Compound	Symmetry	Method	Lattice constant a [Å]	Lattice constant c [Å]	Density [g/cm³]	Mean distance to the nearest neighbour [Å]	Shortest distance from Zr to its first shell of neighbours [Å]	Longest distance from Zr to its first shell of neighbours [Å]
Hf2Zr3N5	R-3m	GGA-PBE	3.236	39.64	9.711	2.276	2.291	2.318